Computed values

We ran B3LYP-D4/C-PCM on the first TS in OH⁻-mediated Si-Si bond cleavage of the silicon cluster Si(SiH₃)(OH)₂-SiH₃ in water (6 further explicit waters, etchant at 1 mol/L, associative path; at this point: Si-O forms and 2 H transfers) and found that its silicon–silicon separation along the bond to the leaving group is 2.351 Å, its imaginary-mode frequency νi (magnitude) is 550 1/cm, its bond-forming Si–O distance is 2.679 Å and its bond angle between the attacking and departing groups is 77 degrees.

When Mnᵢ in zincblende ZnTe is calculated with HSE06 (remark: a lower state may be missing; the guest may have taken a host atom's site; spin-orbit coupling matters here, and is left out; less sure for a partly filled d or f shell; this method missed its lab check), the double donor level (2+/1+) above Ev is 1.10 eV, the double donor level (2+/1+) below Ec is 1.22 eV, the donor level (1+/0) above Ev is 1.44 eV and the donor level (1+/0) below Ec is 0.88 eV.

When an O atom (bonded to 2 In and 2 Zn; 3.54 Å from the defect) at interstitial H (charge +1; as a hydroxyl; nearest metals In at 2.3 Å, In at 2.6 Å, In at 2.7 Å, In at 2.9 Å and In at 3.3 Å) in a-InGaZnO (In:Ga:Zn = 3:1:1) is calculated with r2SCAN (remark: not checked against measurements; a learned potential made the glass; includes a lasting rearrangement of the glass; without the cell's charged background, about 0.2 eV higher per unit of positive charge; with the core hole its sign may differ), the initial-state O 1s binding energy relative to the average for oxygen in the defect-free film is -0.19 eV and the initial-state O 1s core-level binding energy shift relative to the same atom in the defect-free structure is 0.25 eV.

We ran r²SCAN on HSE06 geometries on C on O's site next to C on O's site in alpha-Al2O3 (R-3c) (charge -1, spin 1/2, about C1 symmetry, nucleus: O with 4 Al at 1.83 to 2.10 Å, 3.56 Å from the atom with the most spin) and found that its spin density integrated over the atom's Voronoi cell is 0.013 electrons.

When Ge_{In} in InAl₃P₄ (No. 215) (atomically ordered alloy) is calculated with HSE06 (remark: the host's gap may be too narrow; this method missed its lab check), the donor level (1+/0) above Ev is 2.15 eV and the donor level (1+/0) below Ec is 0.26 eV.

We ran PBE0-D3(BJ)/SMD//B3LYP-D4 on neutral aqueous hydrolysis of TaO(OH)₂–OTaO(OH)₂ (a cluster mimicking Ta₂O₅) at the Ta–O bond (microsolvated by 4 additional waters, hydrolysis in pure water) (remark: this method missed its lab check; the change with temperature is unreliable; the metal has fewer neighbors than in many solids, so may react far more easily than its film; the metal may hold too few waters; ωB97M-V's barriers on metals are below measured ones; forms with a further bridge, which can be much lower, were left out) and found that its log10(k_Eyring/s⁻¹) per bond at 80 °C in pure water is 3.7 and its log10(k_Eyring/s⁻¹) per bond at 160 °C in pure water is 5.3.

We ran optB88-vdW on rev-vdW-DF2 geometries on an ordered monolayer of the carboxylic acid C7HF5O2 (R-COOH → RCOO* + H*, R = pentafluorophenyl, H* on a surface anion) on bare m-WO₃(001) surface (coverage 1.84 molecules nm⁻², 1 per surface cell) (remark: not checked against measurements; protons moved, so the layer isn't quite the equation's product) and found that its energy change per molecule on reaction of the gas with the uncoated surface (negative if energy is released) is -1.69 eV.

When a surface O atom (bonded to 2 Hf, and to B of the adsorbate; accepting an H bond from O; 0.1 Å below the adsorbate-free surface's top heavy atom) beside intact adsorbed BF3 on hydroxylated monoclinic HfO₂(001) surface (7.6 bridging OH/nm²) (adsorbate coverage of 0.95 per nm²) is calculated with r²SCAN+rVV10, the shortest O-Hf bond distance is 2.15 Å, the max. O-Hf bond distance is 2.16 Å, the r(O_surf–B_ads) is 1.46 Å and the H···acceptor distance of the hydrogen bond accepted from O is 1.88 Å.